Compound; Space group; Method; Crystallographic density D_x [g/cc]; Decomposition energy ΔE_d (compound minus competing phases) [meV per atom]; Cohesive energy (E_coh) [eV atom⁻¹]
BaMg3TiN4; Cm; DFT-r2SCAN; 4.16; -11; 4.65